Simulation summary

Q: What does HSE06 + SOC give for CB electrons in monoclinic HgMoO4 (C2/c)?
A: The Seebeck coefficient at 900 K (doping 1e+18 per cm³) is -770 μV/K, the Seebeck coefficient at 900 K (doping 1e+19 per cm³) is -572 μV/K, the Seebeck coefficient at 900 K (doping 1e+20 per cm³) is -375 μV/K and the Seebeck coefficient at 900 K (doping 1e+21 per cm³) is -185 μV/K.

Q: What does r2SCAN give for La2Zr2O7 pyrochlore (at a temperature of 300 K)?
A: The lattice thermal conductivity is 2.3 W/(m K), the isotopically pure lattice thermal conductivity is 2.3 W/(m K), the lattice thermal conductivity in 100 nm grains is 1.8 W/(m K), the lattice thermal diffusivity is 1.0 mm²/s, the isochoric heat capacity is 2.34 MJ/(m³ K) and the heat capacity weighted anharmonic linewidth percent of frequency is 4.6.
When it is measured, the thermal conductivity is 1.55 W/(m K) (pyrochlore, approximate, at elevated temperature up to about 800 C).

Q: What does r²SCAN + SOC give for CB electrons in orthorhombic Ba3SnO4 (Pmn2_1)?
A: The highest power factor over relaxation time (300 K) is 11 ×10¹⁰ W/(m K² s), the highest power factor over relaxation time (600 K) is 29 ×10¹⁰ W/(m K² s) and the highest power factor over relaxation time (900 K) is 46 ×10¹⁰ W/(m K² s).

Task: estimate the r²SCAN+U result for orthorhombic NdCrO3 (Pnma) (at a temperature of 300 K).
Answer: frequency below which heat is carried (50%) 59 cm-1 and frequency below which heat is carried (90%) 234 cm-1

Q: What does r2SCAN give for SrGa2Si2O8 feldspar?
A: The rms displacement at 298 K (Si, a) is 0.081 Å, the rms displacement at 298 K (Si, b) is 0.087 Å, the rms displacement at 298 K (Si, c) is 0.081 Å, the rms displacement at 298 K (O, a) is 0.114 Å, the rms displacement at 298 K (O, b) is 0.118 Å and the rms displacement at 298 K (O, c) is 0.109 Å.

Q: What does r²SCAN + SOC give for holes in rock-salt BaO (Fm-3m)?
A: The Seebeck coefficient at 900 K (doping 1e+18 per cm³) is 835 μV/K, the Seebeck coefficient at 900 K (doping 1e+19 per cm³) is 637 μV/K, the Seebeck coefficient at 900 K (doping 1e+20 per cm³) is 440 μV/K and the Seebeck coefficient at 900 K (doping 1e+21 per cm³) is 252 μV/K.

Q: What does r²SCAN+U give for inverse spinel CuFe2O4 (Imma) (at 600 K)?
A: The frequency below which heat is carried in 100 nm grains (50%) is 89 cm-1 and the frequency below which heat is carried in 100 nm grains (90%) is 264 cm-1.

Q: What does r²SCAN+rVV10 give for tetragonal Ba2Ca2P2O (I4/mmm) (at a temperature of 600 K)?
A: The lattice thermal conductivity within one 100 nm grain (a) is 2.0 W/(m K), the lattice thermal conductivity within one 100 nm grain (b) is 2.0 W/(m K) and the lattice thermal conductivity within one 100 nm grain (c) is 0.96 W/(m K).

Task: estimate the r2SCAN result for hexagonal CaRh3B2 (P6/mmm).
Answer: phonon energy below which half of the resistivity at 77 K lies 16 meV

Task: estimate the r2SCAN result for orthorhombic Li2NbO3 (Immm) (remark: has imaginary modes).
Answer: most imaginary phonon frequency -292 cm-1

Task: estimate the HSE06 + SOC result for CB electrons in monoclinic HgZn2Se3 (Cc).
Answer: Seebeck coefficient at 300 K (doping 1e+18 per cm³) -209 μV/K and Seebeck coefficient at 300 K (doping 1e+19 per cm³) -69 μV/K

Task: estimate the HSE06 + SOC result for holes in SrP3 (C2/m).
Answer: highest power factor over relaxation time (with a coefficient of at least 100 microvolt per K, 300 K) 6.3 ×10¹⁰ W/(m K² s)

Task: estimate the HSE06 + SOC result for Ag3CuIn4Te8 (P-4).
Answer: undoped Seebeck coefficient with scattering by density of states (600 K) -638 μV/K and undoped Seebeck coefficient with scattering by density of states (900 K) -422 μV/K

Task: estimate the r²SCAN + SOC result for holes in trigonal MgBe2As2 (P-3m1) (remark: The undoped crystal's own electrons and holes change the coefficient by 10 μV/K or more up to 10¹⁸ per cm³ at 900 K, and the second set's often at heavier doping and lower temperature too. Those values hang on the gap, and on giving electrons and holes the same relaxation time. r2SCAN usually makes a gap too narrow. HSE06 gives these bands a gap of 0.84 eV).
Answer: Seebeck coefficient at 300 K (doping 1e+18 per cm³) 388 μV/K, Seebeck coefficient at 300 K (doping 1e+19 per cm³) 204 μV/K, Seebeck coefficient at 300 K (doping 1e+20 per cm³) 88 μV/K and Seebeck coefficient at 300 K (doping 1e+21 per cm³) 32 μV/K

Q: What does r2SCAN give for monoclinic CdSiAsP (Cc) (at a temperature of 300 K)?
A: The median free path (heat carriers) is 390 nm, the median speed (heat carriers) is 2.6 km/s and the median lifetime (heat carriers) is 130 ps.

Q: What does r2SCAN give for trigonal LiBF4 (P3_121)?
A: The formation energy is -3.17 eV/atom.
When it is measured, the formation enthalpy is -1876 kJ/mol, or -3.241 eV/atom (298 K).

Task: estimate the HSE06 + SOC result for CB electrons in rhombohedral Sr4ZnRe2O12 (R-3m).
Answer: highest power factor over relaxation time (300 K) 24 ×10¹⁰ W/(m K² s), highest power factor over relaxation time (600 K) 29 ×10¹⁰ W/(m K² s) and highest power factor over relaxation time (900 K) 29 ×10¹⁰ W/(m K² s)

Q: What does r²SCAN+U give for trigonal Mn4Nb2O9 (P-3c1) (at a temperature of 300 K)?
A: The lattice thermal conductivity (a) is 3.8 W/(m K), the lattice thermal conductivity (b) is 3.8 W/(m K) and the lattice thermal conductivity (c) is 4.6 W/(m K).

Q: What does r²SCAN and r²SCAN+rVV10 give for tetragonal ordered Mg0.2Hg0.8S (I-4m2)?
A: The highest polar longitudinal frequency is 368 cm-1.

Q: What does r2SCAN give for cubic AgZnCr4Se8 (F-43m)?
A: The mean on site force constant (Ag) is 84 N/m, the mean on site force constant (Zn) is 80 N/m, the mean on site force constant (Cr) is 147 N/m and the mean on site force constant (Se) is 128 N/m.

Q: What does HSE06 give for Ba3MgSi2O8 (P-3)?
A: The electronic permittivity is 3.18, the refractive index is 1.78, the birefringence is 0.017, the reflectance below the gap is 0.079 and the electronic polarisability is 20.0 Å³ per formula unit.

Task: estimate the r2SCAN result for TaW (Fd-3m).
Answer: zero point swelling 0.18 % of volume, volume at 300 K 16.85 Å³/atom, density at 300 K 17.97 g/cm³, static bulk modulus 258 GPa, bulk modulus at 0 K 256 GPa and bulk modulus at 300 K 253 GPa

Task: estimate the r²SCAN+rVV10 and r²SCAN result for monoclinic ordered ZnSnSb1.5P0.5 (C2) (remark: signs depend on the cell's orientation).
Answer: piezoelectric stress coefficient (e34) -0.04 C/m² and piezoelectric stress coefficient (e36) -0.05 C/m²

Q: What does r2SCAN give for trigonal AlSiP (P3m1) (remark: without LO-TO splitting)?
A: The highest zone-center phonon is 499 cm-1.

Task: estimate the PBEsol + SOC result for half-Heusler NiZnSb.
Answer: highest phonon energy 28 meV

Q: What does r²SCAN+rVV10 give for rhombohedral ordered In0.5Al0.5As (R3m)?
A: The percent change of axes for 1 percent of volume (a) is 0.34 and the percent change of axes for 1 percent of volume (c) is 0.32.

Task: estimate the HSE06 + SOC result for holes in monoclinic SrGeO3 (C2/c).
Answer: Seebeck coefficient at 600 K (doping 1e+18 per cm³) 768 μV/K, Seebeck coefficient at 600 K (doping 1e+19 per cm³) 570 μV/K, Seebeck coefficient at 600 K (doping 1e+20 per cm³) 372 μV/K and Seebeck coefficient at 600 K (doping 1e+21 per cm³) 177 μV/K

Task: estimate the r²SCAN + SOC result for CuTaF6 (R-3) (remark: The undoped crystal's own electrons and holes change the coefficient by 10 μV/K or more up to 10¹⁹ per cm³ at 900 K, and the second set's often at heavier doping and lower temperature too. Those values hang on the gap, and on giving electrons and holes the same relaxation time. r2SCAN usually makes a gap too narrow. HSE06 gives these bands a gap of 2.69 eV; The holes are so heavy that they may hop rather than move in bands, which the calculation assumes).
Answer: undoped conductivity over relaxation time (a, 600 K) 0.00018 ×10¹⁸ per Ω m s, undoped conductivity over relaxation time (a, 900 K) 0.011 ×10¹⁸ per Ω m s, undoped conductivity over relaxation time (c, 600 K) 0.00015 ×10¹⁸ per Ω m s and undoped conductivity over relaxation time (c, 900 K) 0.0093 ×10¹⁸ per Ω m s

Task: estimate the r2SCAN result for rhombohedral Sr3CdIrO6 (R-3c).
Answer: formation energy -2.22 eV/atom

Task: estimate the r²SCAN+U result for rhombohedral MgNiMn3O8 (R-3m) (at a temperature of 300 K).
Answer: lattice thermal conductivity 19 W/(m K), isotopically pure lattice thermal conductivity 19 W/(m K), lattice thermal conductivity in 100 nm grains 11 W/(m K), lattice thermal diffusivity 6.8 mm²/s, isochoric heat capacity 2.73 MJ/(m³ K) and heat capacity weighted anharmonic linewidth percent of frequency 0.91

Task: estimate the r²SCAN+U result for rhombohedral Sc2TiVO6 (R3) (at a temperature of 300 K).
Answer: lattice thermal conductivity (a) 12 W/(m K), lattice thermal conductivity (b) 12 W/(m K) and lattice thermal conductivity (c) 12 W/(m K)

Task: estimate the r2SCAN result for hexagonal Ti4SiN3 (P6_3/mmc) (at a temperature of 300 K) (remark: metallic, and in good metals electrons carry most of the heat; the lattice part leaves out scattering by electrons, so may be too high).
Answer: electronic thermal conductivity by Wiedemann Franz at 300 K 20 W/(m K), lattice thermal conductivity 15 W/(m K), isotopically pure lattice thermal conductivity 15 W/(m K), lattice thermal conductivity in 100 nm grains 9.5 W/(m K), lattice thermal diffusivity 5.0 mm²/s, isochoric heat capacity 2.90 MJ/(m³ K) and heat capacity weighted anharmonic linewidth percent of frequency 1.2